First-principles data

crystal	symmetry	functional	surface energy per unit area [J m-2]
Hf4N3 (10-11)	R3m, rhombohedral	DFT (r2SCAN)	2.03